1. Mg₂SnSiN₄ (space group I-4, No. 82): PET-OMAD-S+D3(BJ) (machine-learned potential) C44 113.8 GPa, isotropic Poisson ratio (VRH) 0.319, longitudinal wave velocity of the polycrystalline aggregate 7.404 km/s, transverse elastic wave velocity in the polycrystal 3.818 km/s, ΘD (elastic) 556.1 K
2. In₂AlGaO₆ (space group Cm, No. 8): PBEsol (remark: doubtful: it includes the strain energy of another functional's geometry) formation energy per atom -1.96 eV atom⁻¹